Computed values

[RPBE on r²SCAN geometries] MgO [Fm-3m, #225], O PKA, bonded to 6 Mg, 184-atom cell at 0 K, kicked along [0.2 -0.44 1], 26° from pointing at a bonded neighbour, on a line that passes 0.8 Å from the Mg atom 4.6 Å ahead, one trajectory after a recoil of 42.8 eV (remark: not checked against measurements): stored energy of the relaxed damage = 9.80 eV
[PBEsol on r²SCAN geometries] Si2N2O, O PKA, sinoite structure, axes c < b < a, bonded to 2 Si, 200-atom cell at 0 K, kicked about 3° off the line of one of its bonds, away from that neighbour, 29° from pointing at a bonded neighbour, 99° from the c axis, on a line that passes 0.5 Å from the N atom 2.7 Å ahead, one trajectory after a recoil of 20.6 eV (remark: not checked against measurements): stored energy of the relaxed damage = 7.79 eV
[r²SCAN molecular dynamics] C [Fd-3m], recoiling C atom, bonded to 4 C, 184-atom cell at 0 K, kicked about 3° off [-1-1-1], 69° from pointing at a bonded neighbour, on a line that passes 0.2 Å from the C atom 4.6 Å ahead (remark: not checked against measurements; run without spin, though a magnetic state lies lower): stored energy of the relaxed damage for a recoil energy of 32.6 eV = 18.31 eV
[PBEsol on r²SCAN geometries] Al2O3, recoiling O atom, corundum structure, bonded to 4 Al, 190-atom cell at 0 K, kicked along [-0.57 1 -0.43 -0.25], 48° from pointing at a bonded neighbour, on a line that passes 1.1 Å from the O atom 4.5 Å ahead, one trajectory after a recoil of 32.6 eV (remark: not checked against measurements): stored energy of the relaxed damage = 10.61 eV